Calculated properties

Formula	Case	Theory	Remark	Vacuum-referenced O 1s core-level binding energy calibrated against one experimental peak [eV]	O 1s relative binding energy (substrate line set to zero) [eV]
(101) surface of α-cristobalite SiO₂ with OCH₃ at a coverage of 4.9 nm⁻²	surface O atom (bonded to C and Si; 1.3 Å below the surface's top heavy atom; one of 4 alike)	PBEsol ΔSCF on r²SCAN+rVV10 geometries	its lab check passed, but had no case like this	537.18	0.31